{"formula": "a Ge dangling bond (backed by two Si and one Ge) near the interface of SiO2 on relaxed Si0.5Ge0.5(001)", "case": "0.5 Å into the Si0.5Ge0.5 from interface 2, total charge 0, reaction: Ge-H + HF → Ge-F + H2", "xc": "RPBE", "remark": "one path at one site in one model; the products have a lower arrangement; not checked against measurements", "energy of the final state with respect to the neutral passivated site alone and a free HF molecule [eV]": 0.89}